DFT results

perovskite YVO3 (100) (Pnma, no. 62), 5.6-Å-thick slab; r2SCAN meta-GGA; largest spin moment on one atom: 1.506 μB
cesium hexafluoroaurate (R-3m, no. 166); DFT (PBEsol); formation energy: -1.58 eV/atom